crystal, symmetry, case, method, remark, result
V_O + 2 H near the a-HfO₂/a-SiO₂ interface, -, "depth in a-SiO₂ = 5.5 Å, relative to interface 1", HSE, one site in one model; not checked against measurements, "passivation reaction energy referenced to H₂ molecules, with the Fermi level at mid-gap of amorphous HfO₂ (negative = exothermic) 0.26 eV"
α-cristobalite SiO₂ cut along the (101) plane and hydroxylated to 4.9 Q³ Si–OH groups per nm², -, "etch step (*CH2)(*O)2SiF + H(g) → (*CH2)(*O)SiHF + *O• (H• breaking the Si-O back bond, from the Si side; CH2 in place of one of the site's O neighbours), A_cell = 1.63 nm²", r²SCAN+rVV10, -, "r(Si–H) (newly formed bond, product) 1.47 Å"
"amorphous mixed oxide of indium, gallium and zinc in the atomic proportions 2:3:1", -, "O atom (neighbours Ga at 1.83 Å (which has 5 O), Zn at 2.09 Å (5 O), In at 2.10 Å (6 O)), quenched, defect-free, sample ID 5, 1 eV broadening applied, energy calibrant: measured ZnO peak", r²SCAN with half a core hole, such values missed their lab check; a learned potential made the glass, "X-ray absorption onset E_onset at the O K edge (0.25 Mb criterion) 531.37 eV; spectral centroid E_c of the oxygen K-edge absorption in the range 528 to 548 eV 538.83 eV; O K-edge XAS peak position (1st of 3 peaks) 534.7 eV; E_peak (O K-edge XAS, 2nd of 3 peaks) 539.8 eV; oxygen K-edge NEXAFS peak position (3rd peak out of 3) 541.4 eV"
ferroelectric orthorhombic HfO₂, -, "tantalum at the hafnium position (Ta_Hf), charge 0, spin 1/2, about C1 symmetry, nucleus: O with 1 Ta at 2.13 Å and 3 Hf at 2.13 to 2.23 Å, 2.13 Å from the atom with the most spin", HSE, the electron may be partly the host's own, isotropic hyperfine interaction with the oxygen-17 nucleus 1.01 MHz; anisotropic part b of the ¹⁷O hyperfine interaction (A∥ = a_iso + 2b) -4.54 MHz; C_Q(¹⁷O) -1.88 MHz; asymmetry parameter η 0.71; spin-up minus spin-down electron count in the atom's Voronoi cell 0.041 electrons; integrated p spin density inside the atomic PAW sphere 0.009 electrons
monoclinic ZrO2, P21/c, "La on Zr's site next to Ti on Zr's site, charge -2, spin 1/2, about C1 symmetry, nucleus: Zr with 7 O at 2.05 to 2.32 Å, 3.55 Å from the atom with the most spin", r²SCAN on HSE06 geometries, hardly checked against measurements for such a metal; the isotropic part lacks core polarization; in a test radical the isotropic part was over 25% off the all-electron value, ⁹¹Zr dipolar hyperfine term T (A∥ = a_iso + 2T) -0.28 MHz
diamond cubic Si, #227, "substitutional tellurium dopant (Te_Si), uncharged defects at 1E20/cm3, 300 K, relaxation-time approx.", HSE06 (partly with r²SCAN force constants) + T-matrix and Boltzmann transport, "the same calculation in r2SCAN missed its lab check; rough, as its electronic state depends on the k-points; the force constants are rough", frequency below which phonons contribute 50% of κ_L 1.3 THz; phonon MFP at 50% thermal conductivity accumulation 970 nm
hexagonal Ru, #194, "Al_Ru–Ti_Ru defect pair, cell with 96 lattice sites, actual separation 2.79 Å, nominal site separation 2.71 Å, 4 mutual host neighbours", RPBE on rescaled r²SCAN geometries, the same calculation in r2SCAN missed its lab check on indium's pairs in Cu and Ag, E_b (positive if bound) -0.132 eV
Ni(acac)2–NH₃–H₂ thermal ALD process for Ni on Ni(111), -, "doses: 10 Pa for 2 s then 100 Pa for 10 s then 100 Pa for 10 s, with 5 s purges, acac: acetylacetonate", a mean-field microkinetic model on optB88-vdW//rev-vdW-DF2 (worse than guessing on published processes), "this model missed its lab check; the model has no sink for the precursor's carbon, so any that stays limits growth; self-limited growth", "net GPC (Ni, 200 °C) 0.44 atoms/nm²; net GPC (Ni, 300 °C) 1.7 atoms/nm²; net GPC (Ni, 400 °C) 1.9 atoms/nm²"
InAl3As4, P-43m, "interstitial W, an ordered alloy", r²SCAN, -, W–Al nearest-neighbour bond length for charge +3 2.69 Å; W–Al nearest-neighbour bond length for charge +2 2.59 Å; W–Al nearest-neighbour bond length for charge +1 2.57 Å; W–Al nearest-neighbour bond length for charge 0 2.56 Å
clean (100) surface of TiN, -, "C atom (in C4H10AlO; bonded to 3 H and C; one of 2 alike) of the adsorbed product of the step AlMe2(OiPr) → AlMe(OiPr)* + Me*, surface concentration Γ = 0.86 nm⁻²", r²SCAN ΔSCF on r²SCAN+rVV10 geometries, "its lab check passed, but had no case like this; the program warned about the relaxation's electronic state; the product may have lower forms; the hole is probably overscreened in this small cell; a charge-transfer final state, so the main line may lie higher", "C 1s binding energy (referenced to the Fermi level, calibrated to one measured line) 286.41 eV"
zinc-blende GaAs, F-43m, "N migration by the interstitial mechanism, path: the lowest for long-range travel, charge -1", r²SCAN, this method missed its lab check, "migration volume ΔV_m = ∂E_m/∂P 3.1 Å3; lowest slope of migration energy vs. tensile biaxial strain in the (001) plane among hop orientations -33 meV/%; maximum ∂E_m/∂ε_biax over orientations, (001) plane, tensile strain positive 18 meV/%; minimum strain derivative of the migration barrier over orientations, uniaxial stress along [110] (tensile strain positive) -35 meV/%; maximum strain derivative of the migration barrier over orientations, uniaxial stress along [110] (tensile strain positive) 53 meV/%"
gaseous AlCl(OtBu), -, name: (tert-butoxo)chloroaluminium, G0W0@ωB97X-D3(BJ)//ωB97X-D3(BJ), not checked against measurements, "ionization energy of occupied level 1, counted from the highest, degenerate levels grouped 8.7 eV; ionization energy of occupied level 2, counted from the highest, degenerate levels grouped 10.7 eV; ionization energy of occupied level 3, counted from the highest, degenerate levels grouped 12.0 eV; ionization energy of occupied level 4, counted from the highest, degenerate levels grouped 12.0 eV; ionization energy of occupied level 5, counted from the highest, degenerate levels grouped 12.7 eV; ionization energy of occupied level 6, counted from the highest, degenerate levels grouped 13.3 eV"